Compound, Space group, Functional, Remark, Heat of formation [eV/atom]
NaSr2Nb3O10, "P4/mmm, #123", DFT (LDA), doubtful: it includes the strain energy of another functional's geometry, -3.14
ordered Sr0.75Ca0.25NiC, "I-42m, #121", revTPSS, doubtful: it includes the strain energy of another functional's geometry, 0.14
W2SiP, "P4mm, #99", rVV10, -, -0.15
ordered Cd0.25Hg0.25Zn0.5Te, "R3m, #160", r2SCAN+D3(BJ)-ATM, -, -0.43
Rb2SrIn, "P4/mmm, #123", r2SCAN+SOC, -, 0.14
BiAs3S2Te4, R3m, r2SCAN+D3(BJ), -, -0.07
VSnS2Te2, "P3m1, #156", r2SCAN+D3(BJ), -, -0.51
Cu4In, I4/m, DFT-PBEsol, -, 0.02
ordered Sn0.8Ge0.2Te, "R-3m, #166", GAM, -, -0.13
ordered Cd0.5Hg0.5O, "P63/mmc, #194", DFT-r2SCAN, -, -0.85
RbTl2NbSe4, I-42m, MACE-MPA-0 (machine-learned potential), -, -0.77
Lu6TeS12, "R-3, #148", DFT-PBEsol, -, -1.56
ZnRh2Pt, I4/mmm, DFT (LDA), doubtful: it includes the strain energy of another functional's geometry, -0.21
KScSeTe, "R3m, #160", TPSS, doubtful: it includes the strain energy of another functional's geometry, -1.50
Ba2AuInO4, P4/mmm, DFT-PBEsol, -, -1.95
Ca6HfSe8, "Fm-3m, #225", MACE-MPA-0 (machine-learned potential), -, -1.90
ordered Ta2Ga0.5In0.5C, "P-6m2, #187", r2SCAN+D3(BJ)-ATM+SOC, -, -0.56
In4PN3, "Cm, #8", DFT-PBEsol, -, 0.08
CaCd5P4, P-3m1, DFT-r2SCAN, -, -0.39
Fe2P-type Pt2Ge, P-62m, DFT-HSE06, doubtful: it includes the strain energy of another functional's geometry, -0.54
Ca4ZnO5, "I4, #79", DFT (LDA), doubtful: it includes the strain energy of another functional's geometry, -3.01
RhAl3, C2/c, PET-OMAD-S (machine-learned potential), -, -0.55
SrGeSO6, P312, DFT-r2SCAN, -, -1.82
InAlSe3, "Cc, #9", TPSS, doubtful: it includes the strain energy of another functional's geometry, -0.70
BiAsS3, "Pmn21, #31", PET-OMAD-S+D3(BJ) (machine-learned potential), -, -0.35
LuZrCu2Ga2, "P-6m2, #187", DFT-HSE06, -, -0.51
Hf4AuZn, "Cmmm, #65", GAM, -, -0.19
KNaZnO2, "C2/c, #15", DFT-HSE06, -, -1.38
AgCuMn2O4, "P-6m2, #187", DFT-r2SCAN, not the ground state, -1.43
ordered In0.75Al0.25As0.5P0.5, "P3m1, #156", DFT-r2SCAN, -, -0.43
Cu2ZnTiS4, "I-42m, #121", DFT-HSE06, -, -0.90
MgZrAuZn, "F-43m, #216", DFT-r2SCAN, -, -0.47